DFT results

## α-cristobalite SiO2(101) with 4.9 single silanols per nm², band of the bend of OH bonded to Si (mixed with the Si-O stretch of OH bonded to Si; one mode per cell) at the reacting site before the step O-MoCl4* + N2H4 → O-MoCl3(NHNH2)* + HCl (earlier: MoCl5 binds at O-H and loses Cl as HCl), 1.6 nm² cell
r2SCAN+rVV10 results
relative contribution of the named vibration to the band: 49 %